Si: silicon with 1 Pt and 3 H added, in charge state +1, structure 8f5df9 | PBEsol | relative energy (starting structure = 0): -0.35 eV